First-principles data

Crystal & Symmetry & Functional & Remark & Energy relative to the composition-weighted average of Mg$_4$La$_2$PtLi and In$_4$La$_2$PtLi in their Amm2 forms [meV atom⁻¹] \\
\hline
MgIn7La4Pt2Li2 & P1 & DFT (r2SCAN) & doubtful: the cell and its end members may not have kept one structure & -12.55 \\